Computed values

r²SCAN gives Sn substituting for Ni in amorphous Ni$_{50}$Ta$_{50}$ (mean value over the sites sampled) (remark: not checked against measurements; a learned potential made the glass; only 1 site gave a value; sites were chosen for an easy hop of the host's atom) a barrier to hop into a neighbouring Ni vacancy of 2.94 eV.